We ran ωB97M-V//ωB97X-D3(BJ) on the gas-phase dissociation TiEtCl → TiCl + C2H5 (remark: not checked against measurements) and found that its dissociation energy at 0 K is 2.54 eV. We ran ωB97M-V//ωB97X-D3(BJ) on the gas-phase dissociation InF3(NCMe) → InF3 + MeCN (NCMe: acetonitrile) (remark: not checked against measurements) and found that its dissociation energy at 0 K is 1.13 eV. When the gas-phase dissociation SiH2(OMe)2 → SiH2(OMe) + OCH3 is calculated with r²SCAN-D4//ωB97X-D3(BJ) (remark: not checked against measurements), the dissociation energy at 0 K is 4.68 eV. We ran ωB97M-V//ωB97X-D3(BJ) on the gas-phase dissociation HfCp2F2 → HfCp2F + F (remark: not checked against measurements) and found that its dissociation energy at 0 K is 6.28 eV. We ran PBE0-D3(BJ)//ωB97X-D3(BJ) on vapor-phase C$_{3}$H$_{6}$ splitting into neutral C$_{2}$H$_{3}$ and CH$_{3}$ fragments (parent molecule: propene) (remark: not checked against measurements) and found that its dissociation energy at 0 K is 4.24 eV. We ran r²SCAN-D4//ωB97X-D3(BJ) on the gas-phase dissociation PbBr2 → PbBr + Br (remark: not checked against measurements) and found that its dissociation energy at 0 K is 2.99 eV. When vapor-phase SiH$_{2}$(NH$_{2}$)$_{2}$ splitting into neutral SiH$_{2}$(NH$_{2}$) and NH$_{2}$ fragments is calculated with B2GP-PLYP-D3(BJ)//ωB97X-D3(BJ) (remark: not checked against measurements), the dissociation energy at 0 K is 4.51 eV. We ran CCSD(T)//ωB97X-D3(BJ) on vapor-phase CH$_{3}$CHF splitting into neutral CHF and CH$_{3}$ fragments (parent molecule: 1-fluoroethyl radical) (remark: not checked against measurements) and found that its dissociation energy at 0 K is 3.69 eV. We ran r²SCAN-D4//ωB97X-D3(BJ) on the removal of one fluorine atom from an isolated ZrF$_{4}$(AsH$_{3}$) molecule to leave ZrF$_{3}$(AsH$_{3}$) (remark: not checked against measurements) and found that its dissociation energy at 0 K is 6.69 eV. When the gas-phase dissociation Sn(CH2SiMe3)Cl3 → Sn(CH2SiMe3)Cl2 + Cl is calculated with r²SCAN-D4//ωB97X-D3(BJ) (remark: not checked against measurements), the dissociation energy at 0 K is 3.67 eV. When the removal of one hydrogen atom from an isolated GeH$_{3}$Br molecule to leave GeH$_{2}$Br is calculated with ωB97M-V//ωB97X-D3(BJ) (remark: not checked against measurements), the dissociation energy at 0 K is 3.45 eV. We ran B2GP-PLYP-D3(BJ)//ωB97X-D3(BJ) on the removal of one oxygen atom from an isolated CrO$_{2}$Cl(NH$_{2}$) molecule to leave CrOCl(NH$_{2}$) (remark: not checked against measurements; the double hybrid and the other functionals disagree; spin-contaminated) and found that its dissociation energy at 0 K is 6.16 eV. We ran PBE0-D3(BJ)//ωB97X-D3(BJ) on the gas-phase dissociation SiMe2(iPr) → SiMe(iPr) + CH3 (remark: not checked against measurements) and found that its dissociation energy at 0 K is 2.85 eV. We ran B2GP-PLYP-D3(BJ)//ωB97X-D3(BJ) on the gas-phase dissociation RhMeF2 → RhF2 + CH3 (remark: not checked against measurements) and found that its dissociation energy at 0 K is 1.80 eV. We ran ωB97M-V//ωB97X-D3(BJ) on the dissociation of gaseous Hf(NH$_{2}$) into Hf and NH$_{2}$ (remark: not checked against measurements; an atom's spin-orbit lowering may be too small) and found that its dissociation energy at 0 K is 4.40 eV. We ran r²SCAN-D4//ωB97X-D3(BJ) on vapor-phase Si(SiH$_{3}$)F splitting into neutral SiF and SiH$_{3}$ fragments (remark: not checked against measurements) and found that its dissociation energy at 0 K is 2.24 eV. When the gas-phase dissociation InMe2(OH) → InMe(OH) + CH3 is calculated with B2GP-PLYP-D3(BJ)//ωB97X-D3(BJ) (remark: not checked against measurements), the dissociation energy at 0 K is 2.56 eV. We ran B2GP-PLYP-D3(BJ)//ωB97X-D3(BJ) on the gas-phase dissociation AlH(NEtMe2) → AlH + NEtMe2 (remark: not checked against measurements) and found that its dissociation energy at 0 K is 0.74 eV. When the gas-phase dissociation InH(NEtMe) → InH + NEtMe is calculated with r²SCAN-D4//ωB97X-D3(BJ) (remark: not checked against measurements), the dissociation energy at 0 K is 1.10 eV. We ran ωB97M-V//ωB97X-D3(BJ) on the gas-phase dissociation Zn(CH2Ph)Cl → ZnCl + CH2Ph (remark: not checked against measurements) and found that its dissociation energy at 0 K is 2.64 eV. We ran CCSD(T)//ωB97X-D3(BJ) on the gas-phase dissociation GaMe2(OH2) → GaMe2 + H2O (remark: not checked against measurements) and found that its dissociation energy at 0 K is 0.29 eV. We ran CCSD(T)//ωB97X-D3(BJ) on the loss of SiH3 from Al(SiH3)Cl2 to give AlCl2 in the gas phase (remark: not checked against measurements) and found that its dissociation energy at 0 K is 3.04 eV. When the gas-phase dissociation AsH2(OtBu) → AsH(OtBu) + H is calculated with r²SCAN-D4//ωB97X-D3(BJ) (remark: not checked against measurements), the dissociation energy at 0 K is 2.79 eV. We ran r²SCAN-D4//ωB97X-D3(BJ) on the gas-phase dissociation CoBr → Co + Br (remark: not checked against measurements; the double hybrid and the other functionals disagree) and found that its dissociation energy at 0 K is 3.46 eV.